La6Al2SiS14 in P3 / r2SCAN meta-GGA (remark: without LO-TO splitting) / highest zone-center phonon frequency: 543 cm⁻¹
Na2LuMoO4(PO4) in Ibca / r2SCAN meta-GGA (remark: without LO-TO splitting) / highest zone-center phonon frequency: 1154 cm⁻¹
MgZn2Te3 in Cc / r²SCAN+rVV10 (remark: without LO-TO splitting) / highest zone-center phonon frequency: 267 cm⁻¹
cesium tetrafluoroaluminate in P-62m / r2SCAN meta-GGA (remark: without LO-TO splitting) / highest zone-center phonon frequency: 695 cm⁻¹